| crystal | case | method | remark | initial-state Ga 1s core-level binding energy shift relative to the Ga average in the defect-free film [eV] | initial-state chemical shift of the Ga 1s XPS binding energy from the same atom's defect-free value [eV] |
|---|---|---|---|---|---|
| non-crystalline InGaZnO₄ formed by cooling at 270 kelvin per picosecond | Ga atom (bonded to 5 O; 3.82 Å from the defect) at interstitial H (charge -1; as H on metal; nearest metals Zn at 1.6 Å, In at 1.8 Å, Zn at 3.0 Å, Ga at 3.2 Å and In at 3.3 Å) | r2SCAN | not checked against measurements; a learned potential made the glass; usually not the lowest form at this charge; includes a lasting rearrangement of the glass; without the cell's charged background, about 0.2 eV higher per unit of positive charge; with the core hole its sign may differ | -0.37 | 0.10 |